formula; case; functional; remark; result
the gas-phase reaction Ge(iPr)Cl3 → GeCl3 + iPr; -; a collision-limit estimate on PBE0-D3(BJ); not checked against measurements; "upper-limit estimate of log10(k∞ / s⁻¹) at T = 200 °C -12.4; upper-limit estimate of log10(k∞ / s⁻¹) at T = 300 °C -6.8; upper-limit estimate of log10(k∞ / s⁻¹) at T = 400 °C -2.8"
vapor-phase conversion of GeCl4 and Al(CH3)3 into GeCl3CH3 and Al(CH3)2Cl by exchange of ligands; -; ωB97M-V//ωB97X-D3(BJ); not checked against measurements; ΔH‡ (298 K, singlet path, vs. separated reactants) 45.4 kJ/mol
gas-phase ion-pair formation e⁻ + Ir(hfac)(cod) → Ir(cod)⁺ + hfac⁻ + e⁻; cod: 1,5-cyclooctadiene, hfac: hexafluoroacetylacetonato; B2GP-PLYP-D3(BJ)//ωB97X-D3(BJ); not checked against measurements; thermochemical threshold at 0 K 7.33 eV
*CH3CC → *CH2CC + *H on CoSi2(111) (Si-terminated); -; r2SCAN+rVV10//rev-vdW-DF2; not checked against measurements; reaction energy with each species adsorbed separately 0.27 eV